Simulation summary

When InTa3Se6 (P6_3/mcm, no. 193) is calculated with r2SCAN+rVV10, the hyperbolic bandwidth is 0.00 eV and the avg. Im ε_inter for λ from 800 to 2500 nm is 1.1.

We ran DFT-r2SCAN on Ba2Ag4SbAs3 (P-4m2) and found that its barium 5d density of states at the Fermi energy per eV per barium atom is 0.18, its silver 4d density of states at the Fermi energy per eV per silver atom is 0.10, its antimony 5s density of states at the Fermi energy per eV per antimony atom is 0.043, its antimony 5p density of states at the Fermi energy per eV per antimony atom is 0.51, its arsenic 4s density of states at the Fermi energy per eV per arsenic atom is 0.020 and its arsenic 4p density of states at the Fermi energy per eV per arsenic atom is 0.53.

When YRhIn (Pnma, no. 62) is calculated with DFT-r2SCAN, the occupation n_5p per In atom is 2.2 and the indium 5p band centre (filled states only, Fermi level at zero) is -2.75 eV.

When KAcCdSe3 (P2_1/m, no. 11) is calculated with r2SCAN+rVV10, the calculated smallest same-k valence-to-conduction gap with SOC is 2.20 eV.